Calculated properties

## tetragonal BaS4SrTi (No. 107)
MACE-MPA-0 (machine-learned potential) results
volume: 25.0 Å³/atom

## tetragonal Au2Cu(001) surface (No. 139), 11.4 Å film
DFT (LDA) results
remark: doubtful
near-Fermi-level density of states (DOS, window half-width ≈ 0.2 eV): 0.264 states/eV per atom

## Cu3Sn (P63/mmc), Pt substituting for Sn, 1 in 6
DFT-r2SCAN results
near-Fermi-level density of states (DOS, window half-width ≈ 0.4 eV): 0.296 states/eV per atom

## cubic CoCuInSc(110) surface (No. 216), 4.4 Å film
DFT-PBEsol results
surface energy per unit area: 1.33 J/m^2

## orthorhombic AsGa3InSb3 (No. 25)
DFT-r2SCAN results
calculated energy of the lowest unoccupied state relative to the highest occupied state: 0.060 eV

## tetragonal Au2CNRh2Sr4 (No. 139)
DFT (LDA) results
near-Fermi-level density of states (DOS, window half-width ≈ 0.4 eV): 0.326 states/eV per atom

## hexagonal Cu4Hf3Si2(10-10) surface (No. 189), 21.6 Å film
HSE03 results
calculated band-gap energy: 0.00 eV

## tetragonal MoNb2Zn(110) surface (No. 123), 9.2 Å film
r²SCAN+SOC results
near-Fermi-level density of states (DOS, window half-width ≈ 0.2 eV): 0.765 states/eV per atom